formula & space group & system & method & mean interatomic distance between germanium and its 4 nearest neighbouring atoms [Å] & mean interatomic distance between silicon and its 4 nearest neighbouring atoms [Å] \\
\hline
monoclinic ordered Na2Si0.5Ge0.5O3 & #8 & superlattice with a 1 + 1 repeat & HSE06 & 1.757 & 1.642 \\